Simulation summary

crystal & symmetry & system & functional & relative coherence contribution to the lattice thermal conductivity at 300 K (BTE, r2SCAN, one element's mass changed) [%] & four-phonon scattering fraction for heat-carrying modes at 300 K from the Boltzmann transport equation with r2SCAN and an altered atomic mass for one element [%] & phonon mean free path at 50% cumulative lattice thermal conductivity at 300 K (BTE, r2SCAN, one element's mass changed) [nm] & κL along a at 300 K (BTE, r2SCAN, one element's mass modified) [W/m-K] & κl,b (300 K, BTE, r2SCAN, mass substitution on one element) [W/m-K] & r²SCAN Boltzmann transport lattice thermal conductivity κ_lat along c at 300 K with an artificial mass for one element [W/m-K] \\
\hline
wurtzstannite Cu2ZnGeS4 & - & temperature: 300, mass of: Ge, mass: 28.1 & Boltzmann equation in r²SCAN, with Ge's mass set to 28.1 & 2.00 & 13.0 & 209.3 & 8.14 & 7.14 & 8.88 \\
Mg2GaAsN4 & #31 & temperature: 300, mass of: Ga, mass: 114.8 & Boltzmann equation in r²SCAN, with Ga's mass set to 114.8 & 0.39 & 2.1 & 315.9 & 54.46 & 38.03 & 54.66 \\
Hg2BeTe3 & #36 & temperature: 300, mass of: Hg, mass: 65.4 & Boltzmann equation in r²SCAN, with Hg's mass set to 65.4 & 7.39 & 29.8 & 61.5 & 1.32 & 1.45 & 1.60 \\
CaP & #189 & temperature: 300, mass of: P, mass: 121.8 & Boltzmann equation in r²SCAN, with P's mass set to 121.8 & 4.58 & 4.4 & 67.4 & 5.28 & 5.28 & 5.01 \\
Cd2Ge2As3P & #5 & temperature: 300, mass of: As, mass: 31.0 & Boltzmann equation in r²SCAN+rVV10, with As's mass set to 31 & 1.00 & 17.0 & 211.1 & 8.64 & 9.35 & 9.34 \\
9R-BaSiO3 & - & temperature: 300, mass of: Si, mass: 72.6 & Boltzmann equation in r²SCAN, with Si's mass set to 72.6 & 14.56 & 7.0 & 21.6 & 2.91 & 2.91 & 4.05 \\
Sr3Ga3NbSi2O14 & P321 & temperature: 300, mass of: Sr, mass: 137.3 & Boltzmann equation in r²SCAN, with Sr's mass set to 137.3 & 28.19 & 15.8 & 12.6 & 1.37 & 1.37 & 2.02 \\
AgMg2InTe4 & I-42m & temperature: 300, mass of: Mg, mass: 200.6 & Boltzmann equation in r²SCAN, with Mg's mass set to 200.6 & 2.39 & 25.6 & 190.6 & 3.17 & 3.17 & 3.27 \\
Hf2ZrN4 & #63 & temperature: 300, mass of: Hf, mass: 48.0 & Boltzmann equation in r²SCAN, with Hf's mass set to 48 & 4.08 & 8.6 & 20.0 & 19.49 & 11.64 & 9.26 \\
TiSn8GeO20 & #35 & temperature: 300, mass of: Ge, mass: 47.9 & Boltzmann equation in r²SCAN, with Ge's mass set to 47.9 & 4.72 & 5.2 & 64.9 & 17.05 & 15.78 & 19.63 \\
zinc-blende BePo & F-43m & temperature: 300, mass of: Po, mass: 127.6 & Boltzmann equation in r²SCAN, with Po's mass set to 127.6 & 0.16 & 25.2 & 255.0 & 95.17 & 95.17 & 95.17 \\
MgZnSeS & #156 & temperature: 300, mass of: Mg, mass: 112.3 & Boltzmann equation in r²SCAN+rVV10, with Mg's mass set to 112.3 & 0.29 & 15.8 & 159.8 & 17.20 & 17.20 & 13.61 \\
Mg2ScSbO6 & #146 & temperature: 300, mass of: Sb, mass: 45.0 & Boltzmann equation in r²SCAN, with Sb's mass set to 45 & 2.70 & 3.7 & 42.0 & 13.23 & 13.23 & 12.96 \\
chalcopyrite CdSiAs2 & - & temperature: 300, mass of: Si, mass: 112.4 & Boltzmann equation in r²SCAN+rVV10, with Si's mass set to 112.4 & 1.31 & 12.6 & 221.0 & 8.25 & 8.25 & 7.71 \\
AgMg2GaS4 & #31 & temperature: 300, mass of: Ag, mass: 300.0 & Boltzmann equation in r²SCAN, with Ag's mass set to 300 & 6.69 & 21.2 & 25.5 & 2.60 & 2.18 & 2.53 \\
Cu2CdSiSe2S2 & C2 & temperature: 300, mass of: Cd, mass: 65.4 & Boltzmann equation in r²SCAN, with Cd's mass set to 65.4 & 3.15 & 14.6 & 111.9 & 3.29 & 3.49 & 3.65 \\
Mg2CdO3 & Cmc21 & temperature: 300, mass of: Cd, mass: 24.3 & Boltzmann equation in r²SCAN, with Cd's mass set to 24.3 & 1.47 & 7.7 & 55.1 & 29.94 & 33.41 & 42.44 \\
Mg2TaN3 & #36 & temperature: 300, mass of: Ta, mass: 75.0 & Boltzmann equation in r²SCAN, with Ta's mass set to 75 & 0.54 & 2.4 & 115.1 & 38.81 & 39.47 & 48.97 \\
CsYHgSe3 & Cmcm & temperature: 300, mass of: Cs, mass: 39.0 & Boltzmann equation in r²SCAN, with Cs's mass set to 39 & 12.87 & 15.6 & 11.9 & 1.40 & 0.42 & 0.96 \\
Ga4SnSb2Te & I-42m & temperature: 300, mass of: Ga, mass: 27.0 & Boltzmann equation in r²SCAN+rVV10, with Ga's mass set to 27 & 0.63 & 14.7 & 275.0 & 22.78 & 22.78 & 19.42 \\
BaLa2PtO5 & P4/mbm & temperature: 300, mass of: Ba, mass: 40.0 & Boltzmann equation in r²SCAN, with Ba's mass set to 40 & 16.15 & 10.4 & 9.0 & 2.55 & 2.55 & 3.16 \\
pseudowollastonite-type SrSiO3 & - & temperature: 300, mass of: Sr, mass: 40.1 & Boltzmann equation in r²SCAN, with Sr's mass set to 40.1 & 13.00 & 7.0 & 28.9 & 3.14 & 3.10 & 3.95 \\
LiMgInO3 & #44 & temperature: 300, mass of: In, mass: 24.0 & Boltzmann equation in r²SCAN, with In's mass set to 24 & 7.98 & 18.7 & 32.8 & 10.89 & 10.58 & 7.55 \\
Ag2Al2Te3S & #5 & temperature: 300, mass of: Al, mass: 107.9 & Boltzmann equation in r²SCAN, with Al's mass set to 107.9 & 6.90 & 20.1 & 46.6 & 1.27 & 1.16 & 1.19 \\
Li2BaSiTe4 & I-42m & temperature: 300, mass of: Li, mass: 63.5 & Boltzmann equation in r²SCAN, with Li's mass set to 63.5 & 11.14 & 11.3 & 13.1 & 1.23 & 1.23 & 0.85 \\
CuAl3As2Se2 & P-4m2 & temperature: 300, mass of: Cu, mass: 27.0 & Boltzmann equation in r²SCAN, with Cu's mass set to 27 & 0.28 & 19.7 & 183.9 & 26.94 & 26.94 & 15.57 \\
2H-YCuO2 & #194 & temperature: 300, mass of: Y, mass: 175.0 & Boltzmann equation in r²SCAN, with Y's mass set to 175 & 0.97 & 11.2 & 164.3 & 19.54 & 19.54 & 21.08 \\
Sr3Si2As4 & #15 & temperature: 300, mass of: Sr, mass: 137.3 & Boltzmann equation in r²SCAN, with Sr's mass set to 137.3 & 6.00 & 8.0 & 42.5 & 2.33 & 2.16 & 2.38 \\
BaSbO2Cl & Cmcm & temperature: 300, mass of: Ba, mass: 40.0 & Boltzmann equation in r²SCAN, with Ba's mass set to 40 & 4.33 & 7.2 & 20.9 & 3.09 & 1.99 & 8.54 \\
Na3Zn2SbO6 & #12 & temperature: 300, mass of: Na, mass: 6.9 & Boltzmann equation in r²SCAN, with Na's mass set to 6.9 & 9.88 & 6.5 & 23.4 & 6.24 & 5.98 & 4.61 \\
BaBe2N2 & #140 & temperature: 300, mass of: Ba, mass: 12.0 & Boltzmann equation in r²SCAN, with Ba's mass set to 12 & 2.81 & 18.0 & 25.0 & 21.71 & 21.71 & 7.48 \\
NdHfSbO6 & P312 & temperature: 300, grain: 20, mass of: Nd, mass: 45.0 & Boltzmann equation in r²SCAN, with Nd's mass set to 45 & 3.15 & 3.4 & 45.6 & 8.80 & 8.80 & 6.02 \\